First-principles data

Q: What does r2SCAN+rVV10 give for a free-standing (001) film of 4 cation layers cut from polar orthorhombic (Pca21) Hf0.5Zr0.5O2 (polar axis c, Hf and Zr in alternate planes, 1×2 cell, with 1 × (O²⁻ added on the positive face and O²⁻ taken off on the negative face) per 53 Å² cell) (remark: not checked against measurements; it may have no barrier to the lower form; only metastable)?
A: The percent change in the distance between cation planes 1 and 2 with respect to the bulk (counting from the positively polarized surface) is 1.1 % and the percent change in the distance between cation planes 2 and 3 with respect to the bulk (counting from the positively polarized surface) is -0.9 %.